PBE0-D3(BJ)/SMD//B3LYP-D4 run on reaction of HF with Si(NH2)3(CH2SiH3) in water to give SiH3(CH3) and SiF(NH2)3, undissociated molecules at 1 mol/L in pure water, no explicit solvent (remark: checked against only a few measurements; the continuum hydrates HF too weakly) finished: free energy of reaction ΔGr (T = 25 °C) = -139.4 kJ/mol
r²SCAN+rVV10 run on clean Mo(110), reaction [C2H3O]* + Ru(EtCp)2 → EtCp* + [C2H3O]Ru(EtCp)* (Ru(EtCp)2 = bis(ethylcyclopentadienyl)ruthenium) at a full inhibitor layer of acetic acid (bound by AcOH → C2H3O* + O* + ½ H2; 3.9 per nm²), 1.54 nm² cell (remark: an unconfirmed saddle; its electronic state is in doubt) finished: Bader net atomic charge of the reacting Mo at the saddle point = 0.64 e, Bader net atomic charge of the reacting O at the saddle point = -1.16 e, Bader net atomic charge of the reacting Ru at the saddle point = 0.35 e
RPBE on r²SCAN geometries run on bare Si(100)-p(2×2) surface with asymmetric dimers, one impact of a neutral 75 eV Ar atom, incident along the normal, aimed at a point 0.1 Å from the highest Si atom, on a line that passes 0.10 Å from Si at the top and 1.82 Å from Si 1.4 Å below the top, slab at 0 K, at the moment of the greatest force on the projectile (remark: not checked against measurements; one trajectory, not a mean) finished: system potential energy measured from that of the unperturbed target and the free projectile = 30.29 eV
LAK on r²SCAN geometries run on P-doped 3C-SiC (F-43m) with 3.7% of the C sites substituted (1.8×10²¹ cm⁻³), periodic array of neutral dopants, at the undoped r2SCAN lattice, no spin-orbit coupling (remark: not checked against measurements) finished: EF − EC (rigid-band approximation, undoped host at the same electron concentration) = 0.694 eV, Fermi-level DOS of the undoped crystal in the rigid-band approximation (RBA) at the same electron density n = 4.4e+21 per eV per cm³
ωB97M-V//ωB97X-D3(BJ) run on the gas-phase dissociative ionization e⁻ + Ge(vinyl)4 → Ge(vinyl)3⁺ + C2H3 + 2 e⁻ (remark: not checked against measurements) finished: minimum energy thermochemically required for the reaction at 0 K = 9.74 eV
ωB97M-V//ωB97X-D3(BJ) run on unimolecular decomposition of H2O(g) to OH(g) and H(g) (remark: not checked against measurements) finished: 0 K bond dissociation energy = 4.99 eV
HSE06 run on In on B's site beside a vacancy of N in free-standing monolayer h-BN (remark: such values missed their lab check) finished: trap level Et − Ev (+1/0) = 1.55 eV, (+1/0) charge transition level relative to the vacuum level = -5.02 eV, acceptor ionization energy (0/−1) = 3.45 eV, (0/-1) charge transition level relative to the vacuum level = -3.11 eV
DD-PBE0 run on O interstitial in amorphous Ga-Zn-O (Ga:Zn = 1:5), at a site where it rests at charge 0 as a peroxide ion, with O bonded to Zn at 1.99 Å, Zn at 2.02 Å, and O bonded to Zn at 2.05 Å, Zn at 2.12 Å, Fermi level at the conduction band minimum, against ½O2 (remark: a learned potential made the glass; not checked against measurements, and a related check on crystals missed; one site in one model) finished: charged-state formation energy (q = 0) = 0.63 eV, charged-state formation energy (q = -2) = -2.74 eV
HSE06 on r²SCAN+rVV10 geometries run on 180° polarization domain wall on the (010) plane of orthorhombic Hf0.5Zr0.5O2 (space group No. 29, Pca2_1), with the tetragonal pattern reversed and the polar layers shifted by half a cell, cations ordered in planes that alternate along c, at +2% biaxial strain across the polar axis (remark: not checked against measurements) finished: areal energy density of the domain wall = 283.3 mJ/m², domain-wall migration barrier for a one-step shift of the whole wall, with O staying in its cation tetrahedron = 238.3 mJ/m²
HSE06 run on Ti on Mo's site beside O on S's site in free-standing monolayer 2H-MoS2 finished: lowest-energy charge state for a mid-gap Fermi level = -1 e, maximum stable charge state = 0.00 e, minimum stable charge state = -2 e
RPBE//r²SCAN+rVV10 run on F/Ir(111) with 3.9 F atoms nm⁻² adsorbed on the originally clean surface, 0.76 nm² cell (remark: r2SCAN+rVV10 missed its lab check on level shifts) finished: Φ = 6.45 eV, work function change relative to the unmodified surface = 1.09 eV
r2SCAN run on orthorhombic nickel monosilicide [Pnma], vacancy-assisted magnesium migration, on Si's site, paired with a vacancy of Si, axes b < a < c, rich limits set by the pure elements or spontaneous vacancies, ignoring other compounds (remark: this method missed its lab check; an upper bound; diffusion in real samples may be far faster) finished: diffusion activation energy at the equilibrium vacancy concentration under Ni-rich conditions = 2.16 eV, diffusion activation energy at the equilibrium vacancy concentration under Si-rich conditions = 3.11 eV
optB88-vdW//rev-vdW-DF2 run on dissociation of W(N(CH3)2)2* into W(N(CH3)2)* and N(CH3)2* on W(110) (remark: this method puts whole depositions too far uphill) finished: reaction energy E_rxn, non-interacting separate adsorbates = 0.90 eV
r²SCAN+rVV10 run on phosphosilicate glass (PSG) with P:Si = 1:8 (Si32P4O74 model), reaction P=O + HF → P(F)-OH of one molecule with one P=O bond, at one 1.45 Å bond picked as typical, with the attacked P bonded to O at 1.45, O at 1.57, O at 1.57 and O at 1.58 Å, and the double bond's O to 1 P, before the molecule comes (remark: the glass is a bond-switching model) finished: partial charge of the attacked phosphorus from Bader analysis = 3.76 e, q_Bader(double-bond O) = -1.47 e
r2SCAN run on zirconium at the coincidence-lattice interface of copper (111) with the nitrogen-terminated (111) face of TiN, substituting for Cu 0.5 Å from the interface plane, one solute atom per 0.66 nm², matched at 4:3 surface cells, rotated by 30°, TiN strained by -2.4% and -2.4% (remark: not checked against measurements; an idealized interface, with no sites tried inside the TiN; the two sides sheared, so it depends on the coverage) finished: ΔE_seg (bulk Cu substitutional reference, negative = exothermic segregation) = -2.65 eV
r²SCAN + transition-state theory run on an O vacancy in amorphous InGaZnO4 of low density (5.24 g/cm³), 168-atom sample no. 6 (remark: a learned potential made the glass; not checked against measurements; corrected for the glass's own relaxation) finished: lg(D / cm² s⁻¹) at 100 °C, Fermi level at EC, with trapping at charge 0 = -23.1, lg(D / cm² s⁻¹) at 200 °C, Fermi level at EC, with trapping at charge 0 = -18.6, lg(D / cm² s⁻¹) at 300 °C, Fermi level at EC, with trapping at charge 0 = -15.6, lg(D / cm² s⁻¹) at 400 °C, Fermi level at EC, with trapping at charge 0 = -13.4
rev-vdW-DF2 run on the reaction CH3CH(CH)NC(CH3)NCH(CH3)CH3* → CH3CH(CH3)NC(CH3)N* + CH3CHCH* on Al/Co-terminated CoAl(110) (remark: this method missed its lab check; the program warned about an electronic state) finished: Ea from the adsorbed reactant = 0.83 eV
rev-vdW-DF2 run on AlH2(dmap) adsorbed on Cu(111), dmap: 1-dimethylamino-2-propoxide (remark: some starts fell apart, so it may be short-lived) finished: longest carbon-nitrogen bond length in the adsorbate = 1.49 angstrom, longest aluminum-hydrogen bond length in the adsorbate = 1.79 angstrom
PBEsol on HSE06 geometries run on α-quartz SiO2 [P3221], C on Si's site next to Mg on Si's site, charge -1, spin 1/2, about C1 symmetry, nucleus: Si with 4 O at 1.56 to 1.65 Å, 4.66 Å from the atom with the most spin finished: spin-up minus spin-down electron count in the atom's Voronoi cell = 0.002 electrons
scalar-relativistic r²SCAN run on single gas-phase pair of neutral C and As atoms, lowest electronic state found, the interaction energy over the bare nuclei's repulsion (remark: not checked against measurements) finished: screening function at an interatomic distance of 0.125 Å = 0.414, screening function at an interatomic distance of 0.15 Å = 0.358, screening function at an interatomic distance of 0.2 Å = 0.271, screening function at an interatomic distance of 0.25 Å = 0.213, screening function at an interatomic distance of 0.3 Å = 0.174, screening function at an interatomic distance of 0.35 Å = 0.142
r²SCAN + harmonic transition-state theory run on Hf [P63/mmc], N migration by the interstitial mechanism, in the slowest direction, nearly isotropic (remark: this method missed its lab check on diffusivities) finished: log₁₀[D(100 °C)/(m² s⁻¹)] = -43.9, log₁₀[D(400 °C)/(m² s⁻¹)] = -27.0, log₁₀[D(800 °C)/(m² s⁻¹)] = -19.2, diffusion activation energy Q (from the slope of the Arrhenius plot at 400 °C) = 2.80 eV, log10 of the diffusion pre-exponential factor D0 (m²/s) at 400 °C = -6.1
r²SCAN+rVV10 run on 2H-tungsten diselenide, interstitial gold atom (Au(i)) finished: Bader charge on Au for defect charge state q = +1 = 0.04 e, Bader charge on Au for defect charge state q = 0 = 0.05 e, Bader charge on Au for defect charge state q = -1 = -0.10 e
ωB97M-V//ωB97X-D3(BJ) run on gaseous GaMe3(NH3), name: amminetrimethylgallium (remark: not checked against measurements) finished: vertical IE = 8.84 eV, adiabatic ionization energy (AIE) = 7.81 eV
DD-r²SCAN run on cubic carbon [Fd-3m], carbon-hydrogen pair (C(i)–H(i)), in its lowest form at each charge finished: minimum principal component of the elastic dipole tensor for q = 0 (positive = expansive) = 22.5 eV, P2 (q = 0), elastic dipole tensor eigenvalue with P1 ≤ P2 ≤ P3 (positive for expansion) = 22.5 eV, maximum eigenvalue of the elastic dipole tensor Pij for q = 0 (positive = expansive) = 66.9 eV